DFT results

## α-cristobalite SiO2(101) surface with 4.9 single silanol groups/nm², reaction O-AlMe2* + OH → O-AlMe(OH)* + Me (ligand's substitution by a radical; following O-H* + AlMe3 → O-AlMe2* + CH4; the grafted Al is bonded to one O and one OH of the surface), periodic cell with a 1.63 nm² cross section
RPBE//r2SCAN+rVV10 results
remark: not checked against measurements; an electron probably moves on adsorption; the surface has already gained unpaired spins
adsorption energy before reaction (negative if bound): -2.15 eV

## mono-H-terminated Si(100)-(2×1) (one H bonded to each dimer atom), etch step (*Si)2(*SiH)SiH + H2(g) → (*Si)(*SiH)SiH2 + *SiH (H2 breaking the Si-Si back bond), lateral cell area of 1.18 nm²
HSE06-D3(BJ)//r2SCAN+rVV10 results
remark: not checked against measurements
adsorption energy before reaction (negative if bound): -0.08 eV
reaction energy (from the separated reactants to the product): 0.55 eV